First-principles data

| compound | space group | method | result |
|---|---|---|---|
| Ta2Si3C5 | Cm, monoclinic | DFT (PBE) | lattice constant a 5.550 Å; lattice constant b 3.204 Å; lattice constant c 13.67 Å |
| HfTi2CN2 | Imm2, orthorhombic | DFT (r2SCAN) | lattice constant a 3.102 Å; lattice constant b 4.360 Å; lattice constant c 9.322 Å; ρ 8.278 g cm⁻³; average distance from each atom to its closest neighbor 2.150 Å; minimum nearest-neighbour distance 2.123 Å |